DFT results

| Compound | Case | Theory | Remark | Result |
|---|---|---|---|---|
| clean monoclinic ZrO₂(1̄11) surface | C atom (bonded to 2 F and C) of intact adsorbed hexafluorobutadiene, adsorption density 0.75 nm⁻² | PBEsol ΔSCF on r²SCAN+rVV10 geometries | its lab check passed, but had no case like this; at best metastable, as a reacted form is lower | core-level C 1s binding energy (from the vacuum level of the adsorbate-free surface, calibrated to one measured line) 294.44 eV |
| w-AlN | complex formed by oxygen on the nitrogen site and titanium on the aluminum site (ON–TiAl), charge -1, spin 3/2, about C1 symmetry, nucleus: Al with 4 N at 1.87 to 1.90 Å, 5.3 Å from the atom with the most spin | DD-PBE0 on HSE06 geometries | the isotropic part lacks core polarization | isotropic ²⁷Al hyperfine coupling a 8.31 MHz; axial ²⁷Al hyperfine coupling b (A∥ = a + 2b) 0.51 MHz |
| pristine RuAl(110) | ordered monolayer of the carboxylic acid C11H5F17O2 (R-COOH → RCOO* + ½ H2, R = 1H,1H,2H,2H-perfluorodecyl) | BEEF-vdW on rev-vdW-DF2 geometries | not checked against measurements; r2SCAN+rVV10's magnetism here may be an artefact; a small difference, which magnifies errors | reaction energy per added molecule (on going from 2.28 to 2.66 per nm², negative if favourable) -2.4 eV; reaction energy per added molecule (on going from 2.66 to 3.19 per nm², negative if favourable) -1.9 eV |
| bixbyite In₂O₃ | indium vacancies, C2 site of the In sublattice, net charge -3 | r²SCAN + T-matrix | not checked against measurements; the defect's scattering is probably a little low; a charged defect's resonance can depend on the cell's size; the change in the bonds probably reaches beyond the atoms calculated; a lower structure may have been missed; this charge state may not be the stable one | lowest resonant phonon-scattering frequency (sharp or broad, from the scattering phase shifts) 3.9 THz |
| amorphous Ga-Zn oxide (Ga:Zn = 2:1) | O atom (bonded to 3 Ga; 3.92 Å from the defect) at interstitial H (charge -1; as a hydroxyl; nearest metals Ga at 2.4 Å, Zn at 2.7 Å, Ga at 2.7 Å, Ga at 3.0 Å and Zn at 3.1 Å) | LAK on r²SCAN geometries | such values missed their lab check; a learned potential made the glass; metals trap two of the electrons | quadrupole coupling C_Q of ¹⁷O 5.50 MHz |
| alpha-Al₂O₃ | complex formed by calcium on the aluminum site and germanium on the aluminum site (CaAl–GeAl), charge +1, spin 1/2, about C1 symmetry, nucleus: Al with 6 O at 1.84 to 1.98 Å, 1.87 Å from the atom with the most spin | r²SCAN on HSE06 geometries | the isotropic part lacks core polarization | isotropic ²⁷Al hyperfine coupling a -11.3 MHz; axial ²⁷Al hyperfine coupling b (A∥ = a + 2b) 0.65 MHz |
| clean MgO(100) surface | surface Mg atom (bonded to 5 O, and to B of the adsorbate; level with the adsorbate-free surface's top heavy atom; one of 2 alike) beside reacted B2H6 (rearranged), adsorption density 0.71 nm⁻² | r²SCAN on r²SCAN+rVV10 geometries | other products may be lower | Bader charge of Mg (ground state) 1.67 e; Bader charge of Mg (with the core hole, counting its charge) 2.27 e |
| amorphous In-Zn oxide (In:Zn = 1:1) | In atom (bonded to 5 O; 2.76 Å from the defect) at an O vacancy (charge +2; the missing O was bonded to 4 In; nearest metals In at 2.2 Å, In at 2.3 Å, In at 2.4 Å, In at 2.8 Å and Zn at 3.2 Å) | r2SCAN | not checked against measurements; a learned potential made the glass; without the cell's charged background, about 0.2 eV higher per unit of positive charge; with the core hole its sign may differ | initial-state In 1s binding-energy shift (relative to its element's mean in the defect-free film) 0.67 eV; initial-state In 1s binding-energy shift (relative to the same atom without the defect) 0.07 eV |
| the transition state of the gas-phase abstraction Sn(CH3)4 + O → Sn(CH2)(CH3)3 + OH | triplet path | ωB97X-D3(BJ) | - | magnitude of the imaginary frequency 1488 cm-1; total Hirshfeld charge on the first reactant's atoms 0.15 e; net spin population on the first reactant's atoms 0.56 |
| TiN/o-Hf₀.₅Zr₀.₅O₂/TiN stack in short circuit ((001)-oriented Pca2_1 film, Ti-terminated (111) electrodes) | 8 cation planes thick, ordered alloy, rock-salt TiN strained to fit the film, abrupt single-domain model, polarization counted from cubic fluorite, with La in place of all the outermost cations and 1/2 O removed for each outermost cation at its top interface, polarized away from the top interface | LDA on r²SCAN+rVV10 geometries | the same calculation in HSE06 missed its lab check; the film became distorted at an interface | electron barrier (interface that the polarization points away from) 1.54 eV; electron barrier (interface that the polarization points toward) 0.23 eV; hole barrier (interface that the polarization points away from) 2.43 eV; hole barrier (interface that the polarization points toward) 3.74 eV |
| uncovered (101̄0) surface of hexagonal wurtzite-type ZnO | ordered monolayer of the amine C18H39N (R-NH2 → RNH2*, R = octadecyl), coverage 3.98 molecules nm⁻², 2 per surface cell | rev-vdW-DF2 | this kind of calculation missed its lab check; such tilts were far too large | mean tilt of the tails from the surface normal 47 degrees |
| clean GaAs(110) surface | O atom (bonded to Ru) of intact adsorbed RuO4, adsorption density 0.74 nm⁻² | PBEsol ΔSCF on r²SCAN+rVV10 geometries | its lab check passed, but had no case like this; partly dissociated, with a bond stretched by over 18%; a bond of the surface opens; less sure, as electrons probably drifted into a level that the hole pulls down | core-level O 1s binding energy (from the vacuum level of the adsorbate-free surface, calibrated to one measured line) 535.53 eV |
| adsorbed SiH₂C(CH₃)(NCH₃)₂ on Ni–Si-terminated NiSi(010) (lattice constants ordered b < a < c) | - | optB88-vdW//rev-vdW-DF2 | the same calculation in rev-vdW-DF2 missed its lab check | formation energy (against CH4(g), NH3(g), SiH4(g) and H2(g)) 1.93 eV |
| 4H-SiC | complex formed by sulfur on the carbon site and an interstitial oxygen atom (S_C–Oᵢ), charge-state-specific ground-state geometry | r2SCAN | not checked against measurements | relaxation volume (charge 0) 18.3 Å³; slope of the formation energy with tensile biaxial strain in the (001) plane (charge 0) -482 meV/%; slope of the formation energy with tensile strain under uniaxial stress along [100] (charge 0, minimum over orientations) -207 meV/%; slope of the formation energy with tensile strain under uniaxial stress along [100] (charge 0, maximum over orientations) -165 meV/% |
| the reaction cyclo[CH(SiI3)CHCHCHCH]* → (Cp)* + SiI3* on Mo/Si-terminated tetragonal MoSi2(110) | - | harmonic transition-state theory on rev-vdW-DF2 | this method missed its lab check on barriers; the path may rise further; only an estimate, as no saddle converged | log10 of the forward rate constant in s⁻¹ (200 °C) 9.6; log10 of the forward rate constant in s⁻¹ (300 °C) 9.9; log10 of the forward rate constant in s⁻¹ (400 °C) 10.1; log10 of the backward rate constant in s⁻¹ (300 °C, per site at unit coverages) 2.8; log10 of the reaction probability per collision from the gas (300 °C) 0.0 |
| m-HfO₂ | complex formed by zirconium on the hafnium site and zirconium on the hafnium site (ZrHf–ZrHf), net charge 0 e | r2SCAN | such values missed their lab check | initial-state O 1s binding-energy shift from the perfect crystal (mean over 2 atoms 1.3 Å from the defect's centre) 0.04 eV; initial-state O 1s binding-energy shift from the perfect crystal (mean over 2 atoms 2.8 Å from the defect's centre) 0.02 eV; initial-state O 1s binding-energy shift from the perfect crystal (mean over 2 atoms 2.9 Å from the defect's centre) 0.02 eV; initial-state O 1s binding-energy shift from the perfect crystal (mean over 2 atoms 3.1 Å from the defect's centre) -0.01 eV; initial-state O 1s binding-energy shift from the perfect crystal (mean over 2 atoms 3.3 Å from the defect's centre) 0.04 eV; initial-state O 1s binding-energy shift from the perfect crystal (mean over 2 atoms 3.9 Å from the defect's centre) 0.02 eV |